First-principles data

[HSE06] tetragonal AgCuInGaSe4 (I-4, No. 82): heat of formation = -0.6 eV atom⁻¹